Task: estimate the r²SCAN+rVV10 result for a shorted capacitor of wurtzite Al0.67Sc0.33N (0001) between Al-ended IrAl(001) electrodes (8 cation planes thick, ordered alloy with zigzag chains of the rarer cation, CsCl-type IrAl strained to fit the film, abrupt single-domain model, at the interface that the polarization points away from) (remark: not checked against measurements; the electrode is strained by up to 5.7%).
Answer: areal density of contacts from the film's Al to the electrode's Al 4.8 per nm², shortest length of contacts from the film's Al to the electrode's Al 2.82 Å and mean length of contacts from the film's Al to the electrode's Al 2.84 Å